Calculated properties

formula, system, method, remark, Hirshfeld charge on the Pt in the product [e]
"oxidative addition of PH3 to Pt(CH3)2(cod) in the gas phase, giving PtH(CH3)2(PH2)(cod)", "cod: 1,5-cyclooctadiene", ωB97X-D3(BJ), "a species has a lower, rearranged form; the path may end in a higher isomer of the product", 0.44